Calculated properties

bare (101) surface of anatase TiO2, ordered monolayer of the thiol C6H5F9S (R-SH → RS* + H*, R = 1H,1H,2H,2H-perfluorohexyl, H* on a surface anion), surface density 3.45 molecules per nm², 2 in each cell
functional: BEEF-vdW on rev-vdW-DF2 geometries
remark: this kind of calculation missed its lab check; such changes were mostly too negative; protons moved, so the layer isn't quite the equation's product
change in work function on coating (the step in the vacuum level, with no band bending): -0.52 eV

HF2⁻-induced splitting of TaO(OH)2-OTaO(OH)2 (Ta2O5 model cluster) at its Ta–O bond under aqueous conditions, 6 extra explicit H2O, [etchant] = 1 M, incoming ligand coordinates to the metal first
functional: ωB97M-V/SMD//B3LYP-D4
remark: this method missed its lab check; rough, as its top isn't a saddle; the metal has fewer neighbors than in many solids, so may react far more easily than its film; the metal may hold too few waters; ωB97M-V's barriers on metals are below measured ones; forms with a further bridge, which can be much lower, were left out
Gibbs energy barrier at 25 °C (largest rise from the reactants or any minimum reached first): 67.8 kJ/mol
log10 of the Eyring rate per bond in s⁻¹ (25 °C, 1 mol/L of etchant): 0.9

β-silicon nitride (space group P63/m, hexagonal), V_{N}–C_{N} pair, N sites with 3 Si ligands, mean bond length 1.73 Å, and 3 Si ligands, mean bond length 1.74 Å, net spin moment 0 μB when the charge is +2 and 1 μB when it is +1, metastable geometry at charge +1
functional: HISS
remark: one charge is never the lowest (negative U); from an extrapolated curve; such barriers missed their lab check, and real ones can be far lower
classical capture barrier from the configuration-coordinate curves (electron capture at charge +2): 0.94 eV

gas-phase reaction Ti(CH3O)2Br2 + CH3OH → Ti(CH3O)3Br + HBr
functional: ωB97M-V//ωB97X-D3(BJ)
remark: this method missed its lab check on transition metals' reaction enthalpies
reaction enthalpy at 298 K: 11.9 kJ/mol
Gibbs energy of reaction at 100 °C and 1 bar: 20.7 kJ/mol
Gibbs energy of reaction at 200 °C and 1 bar: 23.4 kJ/mol
Gibbs energy of reaction at 300 °C and 1 bar: 26.0 kJ/mol
Gibbs energy of reaction at 400 °C and 1 bar: 28.5 kJ/mol